Simulation summary

Formula & Case & Theory & Remark & Result \\
\hline
methylated amorphous SiO$_2$ with 2.8 Si-CH$_3$/nm² and 1.4 OH/nm² (model of SiOCH) & reaction O-[C3H9Si]* + Ru(EtCp)(NC4H4) → O-Ru(NC4H4)* + [C3H9Si]EtCp (Ru(EtCp)(NC4H4) = (ethylcyclopentadienyl)(pyrrolyl)ruthenium) at a full inhibitor layer of (dimethylamino)trimethylsilane (bound by SiMe3(NMe2) + H* → SiC3H9* + C2H7N; 0.7 per nm²), 1.45 nm² supercell, gas pressure 10 Pa & transition-state theory on r2SCAN+rVV10 & not checked against measurements; a higher saddle may lie on the way; from a constrained structure, not a true saddle; one patch of a glass that a learned potential made; the slab may have a lower form; with estimated vibrations & log10 of the prefactor of the reaction from the adsorbed state in s⁻¹ (250 °C) 11.8; log10 of the rate constant of the reaction from the adsorbed state in s⁻¹ (250 °C) -31.5 \\
third transition state in the aqueous cleavage of the Si-O bond of Si(OH)2F-OSi(OH)3 (a cluster model of SiO2) by water (helped by NH3) & 3 further explicit waters, etchant at 1 mol/L, associative path; at this point: Si-O breaks & ωB97M-V/SMD//B3LYP-D4 & - & Si-O Wiberg bond order (bond to the leaving group) 0.23; intrinsic atomic orbital charge on the central Si 1.94 e; intrinsic atomic orbital charge on the leaving O -1.04 e \\